| Formula | Space group | System | Theory | Remark | Result |
|---|---|---|---|---|---|
| Cd5Zn3Se6Te2 | R3m | - | PET-MAD-S 1.6 (machine-learned potential) | - | elastic constant C44 16.10 GPa; Poisson's ratio (Hill average) 0.331; longitudinal speed of sound in a polycrystal 3.610 km/s; transverse speed of sound in a polycrystal 1.815 km/s; elastic Debye temperature 199.7 K |
| Ne | P63/mmc | at 1.5 GPa | PET-OMat-S+D3(BJ) (machine-learned potential) | doubtful: it relaxed to a cell whose proportions differ from the given one's by over 8% | elastic constant C44 12.33 GPa; Poisson's ratio (Hill average) 0.278 |